{"formula": "ThZnPN", "sg": "#166", "xc": "r2SCAN shifted to the HSE06 gap", "static refractive index n(0)": 3.07, "electronic dielectric constant": 9.41, "refractive index at 589 nm": 3.47, "long-wavelength Δn": 0.061, "Δn at 589 nm": 0.199, "direct absorption onset at α = 1 μm⁻¹ [eV]": 2.11}
{"formula": "Cs2SeS4", "sg": "#12", "xc": "r2SCAN+rVV10 shifted to the HSE06 gap", "static refractive index n(0)": 2.55, "electronic dielectric constant": 6.49, "refractive index at 589 nm": 3.07, "long-wavelength Δn": 0.884, "Δn at 589 nm": 1.528, "direct absorption onset at α = 1 μm⁻¹ [eV]": 2.34}